Simulation summary

[harmonic transition-state theory on rev-vdW-DF2] bond-breaking step MoCl5* → MoCl4* + Cl* on aluminum-precovered molybdenum (110), 14.3 Al nm⁻², surface cell area 1.12 nm² (remark: this method missed its lab check on clean surfaces' barriers; may be too fast, as any rise to the separated fragments isn't counted): log10 of the probability of reaction per surface impingement from the gas at 300 °C = 0.0
[harmonic transition-state theory on RPBE//rev-vdW-DF2] HCOOH* → COOH* + H*, Ru(0001), 1.3 chd nm⁻² precoverage, 1.59 nm² cell, chd: 1,3-cyclohexadiene (remark: the search may have missed a lower arrangement of the layer; any barrier to entering the layer is left out): common logarithm of the reaction probability per surface collision from the gas phase at 300 °C, layer blocking not included = -7.2